HSE06 trap levels in a multiphonon trap-assisted tunnelling and Tsu-Esaki device model run on four-coordinate F next to Y in the HfO2 layer of a HfO2 (3.2 nm)/SiO2 (1.4 nm) stack finished: log₁₀ J_G (A cm⁻²) = -4.25